Q: What does ωB97M-V//ωB97X-D3(BJ) give for the gas-phase protolysis GeH2(OCH3)2 + CH3OH → GeH(OCH3)3 + H2 (remark: this method missed its lab check on activation energies)?
A: The activation enthalpy at 298 K relative to the separated reactants on the singlet surface is 135.8 kJ/mol.

Q: What does CCSD(T)//ωB97X-D3(BJ) give for RhCl(CO)2 + GeH3 → Rh(CO)2 + GeH3Cl (abstraction, gas phase) (remark: the same calculation in ωB97M-V missed its lab check on activation energies; the saddle lies below the separated products; its basis overbinds saddles with such heavy atoms, so the barrier is probably too low)?
A: The ΔH‡ (298 K, doublet path, vs. separated reactants) is -83.8 kJ/mol.

Task: estimate the ωB97M-V//ωB97X-D3(BJ) result for the gas-phase conversion of Al(CH3)ClF to AlClF2 via protonolysis by HF with release of CH4 (remark: this method missed its lab check on activation energies).
Answer: activation enthalpy at 298 K relative to the separated reactants on the singlet surface -21.5 kJ/mol

Task: estimate the r²SCAN-D4//ωB97X-D3(BJ) result for the exchange reaction Al(CH3)2Cl(g) + BBr3(g) → Al(CH3)BrCl(g) + BBr2CH3(g) (remark: not checked against measurements).
Answer: activation enthalpy at 298 K relative to the separated reactants on the singlet surface 7.7 kJ/mol

Q: What does PBE0-D3(BJ)//ωB97X-D3(BJ) give for the gas-phase oxidative addition Pt(PF3)3 + CH4 → PtH(CH3)(PF3)3 (remark: the same calculation in ωB97M-V missed its lab check on activation energies)?
A: The activation enthalpy at 298 K relative to the separated reactants on the singlet surface is 123.2 kJ/mol.

Q: What does PW6B95-D3(BJ)//ωB97X-D3(BJ) give for the gas-phase reaction Mo(cyclo[CH2CHCHCHCHCHCH])(CO)2 + Si(OH)2(OSiH3)2 → MoH(cyclo[CH2CHCHCHCHCHCH])(OSi(OH)(OSiH3)2)(CO)2 (second reactant: a molecular model of a geminal silanol; surface modeled: silica) (remark: not checked against measurements)?
A: The activation enthalpy at 298 K relative to the separated reactants on the singlet surface is -9.8 kJ/mol.

Q: What does PW6B95-D3(BJ)//ωB97X-D3(BJ) give for the gas-phase ligand exchange PtH(CH3)2Cp + BH3 → PtH2(CH3)Cp + BH2CH3 (remark: not checked against measurements; a lower saddle may exist)?
A: The activation enthalpy at 298 K relative to the separated reactants on the singlet surface is 56.1 kJ/mol.

Task: estimate the CCSD(T)//ωB97X-D3(BJ) result for the exchange reaction WOF4(g) + SiH2I2(g) → WOF3I(g) + SiH2FI(g) (remark: not checked against measurements; its basis overbinds saddles with such heavy atoms, so the barrier is probably too low).
Answer: activation enthalpy at 298 K relative to the separated reactants on the singlet surface 46.4 kJ/mol

Q: What does ωB97M-V//ωB97X-D3(BJ) give for the gas-phase reaction CoCp(CO)2 + SiH(OSiH3)3 → CoH(CO)2 + Si(OSiH3)3(cyclo[CHCHCHCHCH]) (second reactant: a molecular model of a hydride; surface modeled: silica) (remark: not checked against measurements; the saddle lies below the separated products)?
A: The activation enthalpy at 298 K relative to the separated reactants on the triplet surface is 123.6 kJ/mol.

Q: What does ωB97M-V//ωB97X-D3(BJ) give for the gas-phase protolysis SiH3N(CH3)2 + (CH3)3CNH2 → SiH2(N(CH3)2)(NHC(CH3)3) + H2 (remark: this method missed its lab check on activation energies)?
A: The activation enthalpy at 298 K relative to the separated reactants on the singlet surface is 133.2 kJ/mol.

Task: estimate the ωB97M-V//ωB97X-D3(BJ) result for the gas-phase conversion of BBr3 to BBr2OCH(CH3)2 via protonolysis by CH3CH(CH3)OH with release of HBr (remark: this method missed its lab check on activation energies).
Answer: activation enthalpy at 298 K relative to the separated reactants on the singlet surface -1.8 kJ/mol

Task: estimate the CCSD(T)//ωB97X-D3(BJ) result for GaF3 + SiCl3 → GaF2 + SiCl3F (abstraction, gas phase) (remark: the same calculation in ωB97M-V missed its lab check on activation energies; its basis overbinds saddles with such heavy atoms, so the barrier is probably too low).
Answer: ΔH‡ (298 K, doublet path, vs. separated reactants) -17.6 kJ/mol

Task: estimate the r²SCAN-D4//ωB97X-D3(BJ) result for the gas-phase oxygen transfer Mo(EtCp)2 + N2O → MoO(EtCp)2 + N2 (remark: the same calculation in ωB97M-V missed its lab check on activation energies; a far lower saddle may exist).
Answer: activation enthalpy at 298 K relative to the separated reactants on the triplet surface -23.8 kJ/mol

Task: estimate the PW6B95-D3(BJ)//ωB97X-D3(BJ) result for the gas-phase conversion of Al(C2H5)2F to Al(C2H5)F2 via protonolysis by HF with release of C2H6 (remark: the same calculation in ωB97M-V missed its lab check on activation energies).
Answer: activation enthalpy at 298 K relative to the separated reactants on the singlet surface -25.4 kJ/mol

Q: What does PW6B95-D3(BJ)//ωB97X-D3(BJ) give for the gas-phase conversion of Ti(NH2)2Cl2 to Ti(NH2)3Cl via protonolysis by NH3 with release of HCl (remark: the same calculation in ωB97M-V missed its lab check on activation energies; the saddle lies below the separated products)?
A: The activation enthalpy at 298 K relative to the separated reactants on the singlet surface is 57.3 kJ/mol.

Q: What does ωB97M-V//ωB97X-D3(BJ) give for the gas-phase ligand exchange Al(CH3CH(CH3)O)(CH3)2 + SiCl(CH3)3 → Al(CH3CH(CH3)O)(CH3)Cl + Si(CH3)4 (remark: not checked against measurements)?
A: The activation enthalpy at 298 K relative to the separated reactants on the singlet surface is 80.0 kJ/mol.

Q: What does PW6B95-D3(BJ)//ωB97X-D3(BJ) give for the gas-phase conversion of GaH2(C2H5) to GaH3 via protonolysis by H2 with release of C2H6 (remark: the same calculation in ωB97M-V missed its lab check on activation energies)?
A: The activation enthalpy at 298 K relative to the separated reactants on the singlet surface is 123.2 kJ/mol.

Q: What does PBE0-D3(BJ)//ωB97X-D3(BJ) give for the gas-phase protolysis TiBr2Cl2 + HCl → TiBrCl3 + HBr (remark: the same calculation in ωB97M-V missed its lab check on activation energies)?
A: The activation enthalpy at 298 K relative to the separated reactants on the singlet surface is 42.3 kJ/mol.

Task: estimate the CCSD(T)//ωB97X-D3(BJ) result for the gas-phase conversion of GeCl(OH)3 to Ge(OH)4 via protonolysis by H2O with release of HCl (remark: the same calculation in ωB97M-V missed its lab check on activation energies; its basis overbinds saddles with such heavy atoms, so the barrier is probably too low).
Answer: activation enthalpy at 298 K relative to the separated reactants on the singlet surface 46.1 kJ/mol

Q: What does ωB97M-V//ωB97X-D3(BJ) give for the reaction CrO2Cl2 + HN(CH3)2 → CrO2(N(CH3)2)Cl + HCl in the gas phase (remark: this method missed its lab check on activation energies)?
A: The activation enthalpy at 298 K relative to the separated reactants on the singlet surface is 29.4 kJ/mol.

Q: What does PBE0-D3(BJ)//ωB97X-D3(BJ) give for the gas-phase oxidative addition RhCp + H2S → RhHCp(SH) (remark: the same calculation in ωB97M-V missed its lab check on activation energies; spin-contaminated)?
A: The activation enthalpy at 298 K relative to the separated reactants on the singlet surface is -70.2 kJ/mol.

Q: What does PW6B95-D3(BJ)//ωB97X-D3(BJ) give for the gas-phase protolysis SiH(N(CH3)2)(OCH3)2 + CH3OH → Si(N(CH3)2)(OCH3)3 + H2 (remark: the same calculation in ωB97M-V missed its lab check on activation energies)?
A: The activation enthalpy at 298 K relative to the separated reactants on the singlet surface is 103.3 kJ/mol.

Task: estimate the r²SCAN-D4//ωB97X-D3(BJ) result for the gas-phase reaction of (1,3-butadiene)(cyclopentadienyl)rhodium with PH3 to form Rh(CH2CHCHCH2)(PH2) and cyclopentadiene (remark: the same calculation in ωB97M-V missed its lab check on activation energies; the saddle lies below the separated products).
Answer: activation enthalpy at 298 K relative to the separated reactants on the singlet surface 89.7 kJ/mol

Task: estimate the r²SCAN-D4//ωB97X-D3(BJ) result for the gas-phase protolysis MoH2Cp2 + CH3CH2OH → MoH(CH3CH2O)Cp2 + H2 (remark: the same calculation in ωB97M-V missed its lab check on activation energies).
Answer: activation enthalpy at 298 K relative to the separated reactants on the singlet surface 199.0 kJ/mol

Q: What does r²SCAN-D4//ωB97X-D3(BJ) give for the exchange reaction ScBr3(g) + SiCl(CH3)3(g) → ScBr2Cl(g) + SiBr(CH3)3(g) (remark: not checked against measurements; the saddle lies below the separated products)?
A: The activation enthalpy at 298 K relative to the separated reactants on the singlet surface is -1.0 kJ/mol.

Task: estimate the CCSD(T)//ωB97X-D3(BJ) result for the gas-phase conversion of WOCl4 to WO(CH3CH2O)Cl3 via protonolysis by CH3CH2OH with release of HCl (remark: the same calculation in ωB97M-V missed its lab check on activation energies; its basis overbinds saddles with such heavy atoms, so the barrier is probably too low).
Answer: activation enthalpy at 298 K relative to the separated reactants on the singlet surface -14.1 kJ/mol

Task: estimate the PW6B95-D3(BJ)//ωB97X-D3(BJ) result for the vapor-phase oxidative addition Ir(Me-amd)(CO) + CH3CH2I ⟶ Ir(Me-amd)(C2H5)I(CO) (Me-amd: N,N'-dimethylacetamidinate) (remark: the same calculation in ωB97M-V missed its lab check on activation energies; backside and radical paths weren't searched).
Answer: activation enthalpy at 298 K relative to the separated reactants on the singlet surface -58.3 kJ/mol

Task: estimate the ωB97M-V//ωB97X-D3(BJ) result for the exchange reaction MoOCl4(g) + Ga(CH3)3(g) → MoO(CH3)Cl3(g) + Ga(CH3)2Cl(g) (remark: not checked against measurements).
Answer: activation enthalpy at 298 K relative to the separated reactants on the singlet surface -8.4 kJ/mol

Task: estimate the PW6B95-D3(BJ)//ωB97X-D3(BJ) result for the gas-phase protolysis Ta(CH3O)3Cl2 + CH3OH → Ta(CH3O)4Cl + HCl (remark: the same calculation in ωB97M-V missed its lab check on activation energies; the saddle lies below the separated products).
Answer: activation enthalpy at 298 K relative to the separated reactants on the singlet surface -2.2 kJ/mol

Q: What does PW6B95-D3(BJ)//ωB97X-D3(BJ) give for gas-phase Si2H6 activation by RhH(PF3)3 through oxidative addition to yield RhH(SiH3)2(PF3)3 (remark: the same calculation in ωB97M-V missed its lab check on activation energies)?
A: The activation enthalpy at 298 K relative to the separated reactants on the singlet surface is -6.5 kJ/mol.

Q: What does r²SCAN-D4//ωB97X-D3(BJ) give for the gas-phase formation of Co(SiH3)Cl and SiH3Cl from CoCl2 and Si2H6 by silylation (remark: not checked against measurements; the saddle lies below the separated products)?
A: The ΔH_act at 298 K (quartet PES, separated reactants as zero) is 41.9 kJ/mol.

Task: estimate the r²SCAN-D4//ωB97X-D3(BJ) result for the gas-phase conversion of Ru(OH)F4 to Ru(OH)2F3 via protonolysis by H2O with release of HF (remark: the same calculation in ωB97M-V missed its lab check on activation energies; the saddle lies below the separated products).
Answer: ΔH_act at 298 K (quartet PES, separated reactants as zero) -63.1 kJ/mol